At the MGGAC level, ScSbS2 (space group P1) shows a mean electron mass of 0.59 electron masses.

According to DFT (r2SCAN), CaZnSn (space group F-43m) has an energy of formation of -0.52 eV per atom.